DFT results

formula & system & functional & remark & log₁₀(P$_{gas}$/1 bar) at T = 25 °C & log₁₀(P$_{gas}$/1 bar) at T = 100 °C & log₁₀(P$_{gas}$/1 bar) at T = 400 °C \\
\hline
single F atom inserted into amorphous TiN & ensemble average over cells, strongest binding site half occupied when equilibrated with ideal F$_2$ gas & PBEsol on rescaled r²SCAN geometries & not checked against measurements; the glass itself settled at a site, which makes this unsure; a most stable site has a host atom moved to another place, and a lower one may have been missed; a cell of the glass isn't fully settled; a learned potential made the glass & -148.0 & -116.6 & -61.1 \\